Calculated properties

formula, symmetry, method, result
ZnSO4, "Pmn21, No. 31", r2SCAN, electron density-of-states effective mass 0.45 mₑ; effective DOS Nc (T = 300 K) 7.6e+18 cm^-3; gap to the next-higher conduction band 1.41 eV; hole effective mass mh* 5.2 mₑ; hole DOS mass mdh 9.6 mₑ; effective valence band density of states (300 K) 7.5e+20 cm^-3
MgCrP4O12, C2/c, r2SCAN+U, electron density-of-states effective mass 2.2 mₑ; effective DOS Nc (T = 300 K) 8.2e+19 cm^-3; energy offset of the next same-spin conduction band 0.40 eV; energy separation to the opposite-spin conduction band minimum 1.27 eV; hole effective mass mh* 26 mₑ; hole DOS mass mdh 9.3 mₑ
Sr3CoC3N3, "P63/m, No. 176", r2SCAN, electron density-of-states effective mass 0.95 mₑ; effective DOS Nc (T = 300 K) 2.3e+19 cm^-3; gap to the next-higher conduction band 0.65 eV; hole effective mass mh* 3.9 mₑ; hole DOS mass mdh 11 mₑ; effective valence band density of states (300 K) 9.5e+20 cm^-3
Mo3(PO4)4, P21/c, r2SCAN+U, electron density-of-states effective mass 13 mₑ; effective DOS Nc (T = 300 K) 1.2e+21 cm^-3; energy offset of the next same-spin conduction band 0.00 eV; energy separation to the opposite-spin conduction band minimum 1.13 eV; hole effective mass mh* 7.2 mₑ; hole DOS mass mdh 3.3 mₑ